DFT results

Task: estimate the r2SCAN result for Ag3Ba2MgSn4 (space group #115).
Answer: density of states within about 0.2 eV of the Fermi level 0.430 states/eV per atom

Task: estimate the SevenNet-l3i5 (machine-learned potential) result for AgLi5O4 (space group #12).
Answer: volume 10.7 Å³/atom